Calculated properties

An O atom (bonded to 2 Ga and 1 Zn; 2.74 Å from the defect) at an O vacancy (charge 0; the missing O was bonded to 1 In, 1 Ga and 1 Zn; nearest metals In at 1.5 Å, Zn at 1.7 Å, Ga at 2.7 Å, Zn at 2.9 Å and Zn at 3.5 Å) in amorphous InGaZnO4 of low density (4.75 g/cm³) was studied in HSE06 on r2SCAN geometries (remark: such values missed their lab check; a learned potential made the glass; includes a lasting rearrangement of the glass), where its C_Q (e²qQ/h) of ¹⁷O equals 5.85 MHz.